Simulation summary

Task: estimate the r²SCAN result for TiNbC2 in I41/amd.
Answer: formation energy from the elements -0.91 eV per atom

Q: What does LDA give for rhombohedral Al4C3 in R-3m (+1.6% uniaxial strain along [0001])?
A: The strain energy per atom is 3.203 meV/atom and the tension-positive uniaxial stress is 5.704 GPa.